Calculated properties

DFT (LDA) gives LuWAs3 (R-3c) a density of states within about 0.2 eV of the Fermi energy of 0.633 states/eV per atom.
HSE06+D3(BJ) gives Al3B5N8 (Pm, no. 6) a calculated band-gap energy of 2.67 eV.
DFT-PBEsol predicts that MnAgF3 (Pm-3m, no. 221) (remark: not the ground state) has a max. atomic spin moment ms of 4.332 Bohr magnetons.
DFT-PBE gives Cd2TiSiO6 (P4/mmm) (remark: doubtful: the gap is so narrow that the bands may be inverted) an electron effective mass m* of 0.20 m_0.
DFT-PBEsol predicts that PdIrMn6 (P-6m2, no. 187) has a formation energy of -0.12 eV atom⁻¹.
SevenNet-0 (machine-learned potential) gives InAlO3 (R-3) a formation energy of -2.27 eV atom⁻¹.
DFT (LDA) gives zinc-blende GaN (F-43m) (+2.4% uniaxial strain along [001], other dimensions held) a softest optical mode frequency at q = 0 (negative if unstable) of 530.7 cm-1.
DFT-PBE gives Bi5SbAs6 (Cm) (on the lattice of Sn5SbAs6) an average nearest-neighbour interatomic distance of 2.760 Å and a mean bond length between the Bi site and its 5 nearest neighbours of 2.987 Å.
PET-OMat-S (machine-learned potential) predicts that In3GaAlP2As3 (Cm) has a V/N of 25.8 Å^3/atom.
HSE06@PBE predicts that α-MgCl2 (R-3m) has a calculated band-gap energy of 6.96 eV. Experiment gives MgCl2 (R-3m) a band gap of 9.2 eV.
rVV10 predicts that Zr4S2Se3Te3 (P3m1, no. 156) has a formation energy of -1.07 eV atom⁻¹.
r2SCAN+rVV10 predicts that NbTiN2 (P4/mmm, no. 123) (-1.6% biaxial strain parallel to (001)) has a density of states within about 0.2 eV of the Fermi energy of 0.431 states/eV per atom and an average Fermi velocity of 8.109 10⁵ m/s.